Calculated properties

compound & case & functional & remark & result \\
\hline
surface-fluorinated rutile-type SnO$_2$(110) with an areal F density of 9.3 nm⁻² & ligand transfer F* + SiHCl(CH3)2 → Cl* + SiHF(CH3)2, which hands Cl to a top Sn atom (originally bonded to 5 O and 1 F), A = 1.29 nm² per surface cell & r²SCAN+rVV10 & not checked against measurements; sensitive to the slab's thickness & E$_{ads}$ before reaction (negative = bound) -0.48 eV; overall reaction energy, separated reactants to separated products -0.62 eV; reaction energy to the adsorbed products, referenced to the separated reactants, excluding desorption -1.16 eV; product desorption energy 0.55 eV \\
α-cristobalite SiO$_2$(101) with a surface Cl concentration of 4.9 × 10¹⁴ atoms/cm² & etch step (*O)3SiCl + Cl2(g) → (*O)2SiCl2 + *OCl (Cl2 breaking the Si-O back bond), 1.63 nm² slab model & HSE06-D3(BJ)//r²SCAN+rVV10 with a CCSD(T) cluster correction & not checked against measurements & adsorption energy E$_{ads}$ before reaction (negative = exothermic) -0.26 eV; energy change on forming the product from the separated reactants 2.34 eV \\
clean (10$\bar{1}$0) facet of wurtzite-structure ZnO & ligand transfer O* + WOF4 → O-WOF3* + F*, which hands F to a top Zn atom (originally bonded to 3 O), A = 1.34 nm² per surface cell & HSE06-D3(BJ)//r²SCAN+rVV10 & not checked against measurements & E$_{ads}$ before reaction (negative = bound) -2.53 eV; energy of the product relative to the separated reactants -2.14 eV; reaction energy from the separated reactants to the product, at the best site found -2.19 eV \\
bare Ge(111), with adatoms and rest atoms (2×2) & etch step SF4(g) → F (on 1 Ge) + SF3 (on 1 Ge) (SF4 breaking its S-F bond), 1.66 nm² slab model & RPBE//r²SCAN+rVV10 & not checked against measurements & adsorption energy E$_{ads}$ before reaction (negative = exothermic) 0.04 eV; energy change on forming the product from the separated reactants -1.48 eV \\